First-principles data

Formula  Symmetry  System  Functional  Remark  E_rel (reference: P-6m2 ordering, 33% unlike pairs) [meV atom⁻¹]
trigonal In2TeSe  P3m1, #156  ordered, space group P3m1, 0% unlike pairs  RPA@r²SCAN  -  -0.287
trigonal Ga2TeSe  P3m1, #156  ordered, space group P3m1, 33% unlike pairs  r²SCANh  doubtful: it includes the strain energy of another functional's geometry  0.397